At the HSE06 level, Ta2SiTe4 [P-1] shows a calculated smallest direct band-gap energy E_g,dir of 0.65 eV. At the r2SCAN+rVV10 level, interstitial hydrogen in ZnAl2SnAs4 [I-4] shows a ΔV on adding one H atom of 14.2 Å^3 and a difference in total cell magnetic moment (with minus without one interstitial H atom) of 0.00 μ_B. According to r2SCAN, Heusler ScPd2Al has a total magnetic moment per atom of 0.0 Bohr magnetons per atom. At the r2SCAN level, CsNi4As2 [R-3m] shows a ΔH_f of -0.3 eV atom⁻¹.